DFT results

1. orthorhombic SrCuO2, pressure: 5 GPa: optB88-vdW mean density of states in a window of roughly ±0.2 eV centred on EF 0.175 states/eV per atom
2. wurtzite BP: hybrid DFT (HSE06) (remark: doubtful: it includes the strain energy of another functional's geometry) ΔHf -0.48 eV per atom [measured: BP (cubic, F-43m): formation enthalpy = -29 kcal/mol (295 K, from violet phosphorus)]